DFT-r2SCAN predicts that hexagonal Y$_3$CoAl$_3$Si$_2$ (space group P-62m) has a mean Bader basin volume (Y) of 15.4 Å³, a mean Bader basin volume (Co) of 24.7 Å³, a mean Bader basin volume (Al) of 13.1 Å³ and a mean Bader basin volume (Si) of 29.4 Å³.
r2SCAN+rVV10 gives trigonal TiSnS$_2$ (space group P3m1) a mean Bader basin volume (Ti) of 8.9 Å³, a mean Bader basin volume (Sn) of 27.3 Å³ and a mean Bader basin volume (S) of 23.2 Å³.
r2SCAN+rVV10 predicts that tetragonal HgInCl (space group I4/mmm) has a mean Bader basin volume (Hg) of 28.6 Å³, a mean Bader basin volume (In) of 24.9 Å³ and a mean Bader basin volume (Cl) of 28.8 Å³.
DFT-r2SCAN gives tetragonal SrY$_3$In$_4$ (space group P4/mmm) a mean Bader basin volume (Sr) of 19.6 Å³, a mean Bader basin volume (Y) of 19.2 Å³ and a mean Bader basin volume (In) of 36.5 Å³.
DFT-r2SCAN gives orthorhombic Sc$_3$Ni$_2$Ga$_9$ (space group Immm) a mean Bader basin volume (Sc) of 11.9 Å³, a mean Bader basin volume (Ni) of 14.7 Å³ and a mean Bader basin volume (Ga) of 17.6 Å³.
DFT-r2SCAN predicts that orthorhombic La$_6$MgZn$_5$ (space group Immm) has a mean Bader basin volume (La) of 26.8 Å³, a mean Bader basin volume (Mg) of 22.1 Å³ and a mean Bader basin volume (Zn) of 28.5 Å³.
DFT-r2SCAN predicts that orthorhombic SrLaGe$_3$ (space group Cmcm) has a mean Bader basin volume (Sr) of 20.8 Å³, a mean Bader basin volume (La) of 24.7 Å³ and a mean Bader basin volume (Ge) of 28.1 Å³.
DFT-r2SCAN gives orthorhombic YAl (space group Cmcm) a mean Bader basin volume (Y) of 18.9 Å³ and a mean Bader basin volume (Al) of 32.2 Å³.
DFT-r2SCAN gives monoclinic ordered AgAlTe$_{0.5}$S$_{1.5}$ (space group C2) a mean Bader basin volume (Ag) of 22.4 Å³, a mean Bader basin volume (Al) of 5.8 Å³, a mean Bader basin volume (Te) of 40.9 Å³ and a mean Bader basin volume (S) of 29.8 Å³.
DFT-r2SCAN gives tetragonal Pt$_7$InGe$_2$ (space group I4/mmm) a mean Bader basin volume (Pt) of 18.5 Å³, a mean Bader basin volume (In) of 13.0 Å³ and a mean Bader basin volume (Ge) of 10.7 Å³.
DFT-r2SCAN predicts that ZrCu4Zn5 (space group P4/mmm) has a mean Bader basin volume (Zr) of 16.2 Å³, a mean Bader basin volume (Cu) of 12.9 Å³ and a mean Bader basin volume (Zn) of 13.6 Å³.
DFT-r2SCAN gives cubic V$_6$PdGa (space group Pm-3) a mean Bader basin volume (V) of 12.0 Å³, a mean Bader basin volume (Pd) of 20.2 Å³ and a mean Bader basin volume (Ga) of 17.6 Å³.
r2SCAN+rVV10 predicts that Ba4ZrSe6 (space group R-3c) has a mean Bader basin volume (Ba) of 28.0 Å³, a mean Bader basin volume (Zr) of 13.5 Å³ and a mean Bader basin volume (Se) of 37.0 Å³.
r2SCAN+rVV10 gives hexagonal Cs$_6$CrAs$_4$ (space group P6$_3$mc) a mean Bader basin volume (Cs) of 40.2 Å³, a mean Bader basin volume (Cr) of 12.8 Å³ and a mean Bader basin volume (As) of 42.1 Å³.
r2SCAN+U gives monoclinic Li$_3$CrF$_6$ (space group C2/c) a mean Bader basin volume (Li) of 3.0 Å³, a mean Bader basin volume (Cr) of 7.4 Å³ and a mean Bader basin volume (F) of 14.1 Å³.
DFT-r2SCAN gives ZrNi5Zn7 (space group Imm2) a mean Bader basin volume (Zr) of 14.6 Å³, a mean Bader basin volume (Ni) of 12.6 Å³ and a mean Bader basin volume (Zn) of 13.2 Å³.